First-principles data

| crystal | symmetry | case | method | remark | result |
|---|---|---|---|---|---|
| polar orthorhombic (Pca21) HfO2 with Ba on 6.25% of the cation sites and compensating vacancies on 3.12% of the O sites | - | (111) film, biaxial strain ε = 0%, one Hf30Ba2O62 quasirandom cell, lowest-lying unconstrained +P to −P path found, 32 f.u. | r²SCAN+rVV10 | not checked against measurements | polarization reversal barrier 25.0 meV per formula unit |
| 4H-SiC | P63mc | Si on C's site next to Ti on Si's site, 4H polytype, charge +3, Cs symmetry | RPBE at r²SCAN's lattice | the ground state's spin is unsure | mean separation of the defect's silicon atom from 3 neighbouring carbon atoms 1.857 Å |
| chlorine-covered rutile TiO2(110) with 2.6 on-top and 2.6 bridge-site Cl atoms per nm² | - | etch step *TiCl + HF(g) → *TiCl-F + H (on 1 O) (HF splitting its H-F bond), in-plane supercell area: 1.15 nm2 | rev-vdW-DF2//r²SCAN+rVV10 | not checked against measurements; a barrierless path may exist; a higher saddle may lie on the way; includes the strain of a crowded layer; sensitive to the slab's thickness; the saddle covers only a later part of the step; the saddle may be that of another motion | activation barrier relative to the adsorbed state 0.31 eV; apparent activation barrier relative to the separated reactants -0.49 eV |
| tellurium-for-sulfur substitution paired with a neighbouring sulfur vacancy within the same sulfur sublayer of free-standing 1L 2H-MoS2 | - | - | r²SCAN+rVV10 | such values missed their lab check | acceptor ionization energy (0/−) 1.53 eV; (0/−) charge transition level below the CBM 0.24 eV; (0/-1) transition level referenced to vacuum -4.63 eV |
| β-Si3N4(0001) with 6.0 NH2 and 6.0 NH per nm² | - | band of the antisymmetric N-H stretch of weakly hydrogen-bonded NH2 bonded to Hf and Si (one mode per cell) at the reacting site before the step N-Hf(NH2)(NEtMe)2* + NH3 → N-Hf(NH2)2(NEtMe)* + HNEtMe (earlier: Hf(NEtMe)4 binds at N-H and loses NEtMe as HNEtMe, then NH3 replaces the grafted group's NEtMe with NH2, releasing HNEtMe), 1.5 nm² cell | rev-vdW-DF2 | such values missed their lab check in r2SCAN+rVV10 | harmonic normal-mode frequency 3421 cm^-1 |
| monoclinic ZrO2 | P21/c | C on O's site next to F on O's site, charge 0, spin 1/2, on the O site with 4 Zr at a mean 2.21 Å and the O site with 3 Zr at a mean 2.09 Å, about C1 symmetry, nucleus: O with 4 Zr at 2.14 to 2.30 Å, 2.75 Å from the atom with the most spin | HSE06 | this charge is never the stable one; the sign means little, as η is near 1 | CQ(¹⁷O) -0.66 MHz; quadrupolar asymmetry parameter ηQ 1 |
| Si–Ge bond cleavage in SiH2(GeH3)-GeH3 (a cluster model of SiGe) by NH2O⁻ in aqueous solution | - | explicit solvation by 3 further H2O, 1 mol dm⁻³ etchant, by an associative mechanism | PBE0-D3(BJ)/SMD//B3LYP-D4 | this method missed its lab check; ωB97M-V's barriers for Ge and SiGe are far above those from measured etch rates | overall free-energy barrier ΔG‡ (25 °C, largest climb from the reactants or any earlier minimum) 45.3 kJ mol⁻¹; log10 of the pseudo-first-order Eyring rate constant per bond in s⁻¹ at 25 °C and 1 mol/L etchant 4.9 |
| GaN(000-1) surface with hydrogen adatoms | - | reaction InCH3(g) → InCH3* (adsorption of a growth species), H adatoms at 0.75 per surface atom, 1.05 nm² cell | rev-vdW-DF2//r²SCAN+rVV10 | not checked against measurements | adsorption energy E_ads (negative if bound) -1.07 eV |
| α-cristobalite SiO2(101) surface with 4.9 single silanol groups per nm² | - | C atom (in C4H11N2Sb; bonded to 2 H and N) of the adsorbed product of the step O-Sb(NMe2)2* + H → O-Sb(NMe2)(NMeCH2)* + H2 (earlier: Sb(NMe2)3 binds at O-H and loses NMe2 as HNMe2), 0.61 nm⁻² coverage | r²SCAN ΔSCF on r²SCAN+rVV10 geometries | not checked against measurements; the product may have lower forms; about the mean of a spin-split line | initial-state part of the C 1s shift (relative to C bonded to 3 H and N in gaseous Sb(NMe2)3) 0.68 eV |
| single PtS2 sheet on a polar monolayer Al2Te3 substrate of the α-In2Se3 structure type | - | 2×2 overlayer on a (√3×√3)R30° polar substrate strained to fit, octahedral side up, substrate P↓ (away from PtS2) | optB86b-vdW | not checked against measurements | change in electrostatic potential from the vacuum below to the vacuum above -1.485 V |
| rhombohedral yttrium oxyfluoride | R-3m, no. 166 | chromium-on-yttrium substitution | r2SCAN | - | d_min(Cr–O), q = +3 1.63 Å; displacement of Cr from the lattice site in charge state +3 0.75 Å; d_min(Cr–O), q = +2 1.68 Å; displacement of Cr from the lattice site in charge state +2 0.70 Å; d_min(Cr–O), q = +1 1.78 Å; displacement of Cr from the lattice site in charge state +1 0.60 Å |
| adsorbate-free Ru(0001) | - | surface Ru atom (bonded to 9 Ru, and to N and Hf of the adsorbate; 0.2 Å above the adsorbate-free surface's top heavy atom; one of 2 alike) beside intact adsorbed Hf(NEt2)4, 0.63 nm⁻² coverage | r²SCAN ΔSCF on r²SCAN+rVV10 geometries | its lab check passed, but had no case like this | Ru 3d5/2 binding energy (referenced to the Fermi level, calibrated to one measured line) 279.72 eV; binding energy offset of the ruthenium 3d5/2 photoemission peak from the substrate's own peak -0.28 eV; initial-state contribution to the substrate-referenced ruthenium 3d5/2 binding-energy shift -0.28 eV; final-state (screening) contribution to the Ru 3d5/2 binding energy shift from the substrate line 0.00 eV |
| rock-salt magnesium oxide | - | silver-on-magnesium substitution, net spin moment: 1 μB for charge 0, 0 μB for charge -1 | HSE06 | from an extrapolated curve; such barriers missed their lab check, and real ones can be far lower | classical activation energy for hole capture at charge -1, from the CC diagram 0.46 eV |
| the reaction SiH3Cl* → SiH3* + Cl* on Si-terminated NbSi2(10-12) precovered with 16.3 F per nm² | - | 1.53 nm² cell | r²SCAN+rVV10//rev-vdW-DF2 | the same calculation in rev-vdW-DF2 missed its lab check on clean surfaces' barriers; the layer has a lower arrangement that the search missed; the barrier may be too high, as the path starts above the reactants' lowest state; the saddle has no imaginary mode on a rigid slab; the surface itself rearranges; the layer rearranges into a higher form than its reference, and a lower one may exist; may include a further rebuilding of the surface | energy of the activated complex relative to the reactant in the gas phase 3.15 eV |
| amorphous In-Ga-Zn-O (In:Ga:Zn = 1:1:2) | - | O atom (neighbours Ga at 1.79 Å (which has 4 O), Zn at 1.97 Å (4 O), In at 2.06 Å (5 O); 2.7 Å from the defect) at an O vacancy (charge +2; the missing O was bonded to 2 Ga and 1 Zn; nearest metals Zn at 2.6 Å, Ga at 2.9 Å, Ga at 3.0 Å, Zn at 3.1 Å and Zn at 3.2 Å) | r²SCAN with half a core hole | such values missed their lab check; a learned potential made the glass; includes a lasting rearrangement of the glass | O K-edge onset energy relative to that of the same atom in the defect-free cell -0.05 eV; O K-edge XAS spectral centroid relative to that of the same atom in the absence of the defect -0.18 eV |
| bare Mo(110) | - | band of the Al-O stretch of O bonded to Al, C and two Mo (mixed with the rock of CH3 bonded to C; skeletal bend at Mo bonded to Al, 10 Mo and O; the lower in wavenumber of 2 such; one mode per cell) at the reacting site after the step AlMe2(OiPr) → AlMe(OiPr)* + Me*, 1.1 nm² cell | rev-vdW-DF2 | the product may have lower forms | mean length of the bonds involved in the stretch 1.896 Å |
| Si0.5Ge0.5(100)-(2×1):H (one H per dimer atom) | - | etch step (*Ge)(*Si)GeH2 + H(g) → (*Ge)GeH3 + *Si• (H• breaking the Ge-Si back bond, from the Ge side; once the site has reacted with 1 H2), at a site with one Ge that starts bonded to H at 1.53, H at 1.54, Si at 2.39 and Ge at 2.43 Å, whose 2.39 Å bond breaks, 1.22 nm² cell | r²SCAN+rVV10 | one random arrangement of the alloy | interatomic distance between the newly bonded Ge and H atoms in the product 1.54 Å |
| third saddle point on the path for oxidation of the Ga-N bond of the GaCl2(H2O)-NH2 cluster (GaN model) by Br2 in water | - | 3 further explicit waters, etchant at 1 mol/L, multistep oxidation; at this point: Ga-Br forms | ωB97M-V/SMD//B3LYP-D4 | - | Wiberg bond index of the Ga–N bond to the leaving group 0.39; IAO partial charge of the central Ga 0.93 e; leaving N atom charge (IAO) -0.66 e; WBI of the forming Ga–Br bond 0.26 |
| Si(100)-(2×1), with one H on each dimer atom | - | etch step (*Si)2(*SiH)SiF + HF(g) + H2O(g) → (*Si)(*SiH)SiF2 + *SiH + H2O(g) (HF breaking the Si-Si back bond, with H2O as the proton's relay; doped with P; P in place of a subsurface Si, two bonds from the site), 1.18 nm² cell | HSE06-D3(BJ)//r²SCAN+rVV10 | its k-points omit Γ, so the gap may be too wide | calculated thin-slab band gap including surface states at the transition state 1.08 eV |
| In3AlAs4 | P-43m, no. 215 | rhodium-on-aluminum substitution, ordered alloy | HSE06 | - | free-to-bound emission linewidth at 300 K (electron capture in charge state +1) 0.21 eV |
| the reaction Cu(hfac)(cod)(g) + 3/2 [AlCl3]2(g) + 7/2 H2(g) → CuAl2(s) + Al(hfac)Cl2(g) + cod(g) + 7 HCl(g) | - | cod: 1,5-cyclooctadiene, hfac: hexafluoroacetylacetonate | optB88-vdW//rev-vdW-DF2 | this method missed its lab check, putting depositions too far uphill | reaction energy from total electronic energies 7.09 eV; free energy of reaction, ΔGr, at 200 °C and a partial pressure of 1 bar for each gas 4.83 eV; free energy of reaction, ΔGr, at 300 °C and a partial pressure of 1 bar for each gas 4.37 eV; free energy of reaction, ΔGr, at 400 °C and a partial pressure of 1 bar for each gas 3.92 eV |
| amorphous SiC:H with a hydrogen content of 42 at.% (simulation cell Si40C44H60) | - | reaction Si-H + CH3OH → Si-OCH3 + H2 of one molecule with one Si-H bond, local environment of one 1.49 Å bond selected for an energetically low transition state: target Si linked to 1 H and 3 C, outgoing H to 1 Si | r²SCAN+rVV10 | this method missed its lab check on reaction energies; the glass is a bond-switching model | reaction energy E_rxn (w.r.t. the isolated molecule and bare glass, by-product outgassed, negative if downhill) -0.96 eV |
| V_O + F near the Al2O3/GaN(0001) interface | - | depth 1.1 Å in a-Al2O3 from interface 2 with the N face (000-1) of GaN | HSE06 | one site in one model; shallow levels aren't counted | stable charge state across the GaN band gap 1 e |
| IGZO | P2/m, no. 10 | tin-on-indium substitution paired with a vacant zinc site, ordered-cation cell, In site, coordination number 6 (O), d_avg = 2.19 Å, M = 1 μB (q = 0), M = 0 μB (q = -1) | DD-r²SCAN | one charge is never the lowest (negative U) | acceptor ionization energy (0/−) 1.54 eV; (0/−) charge transition level below the CBM 2.55 eV |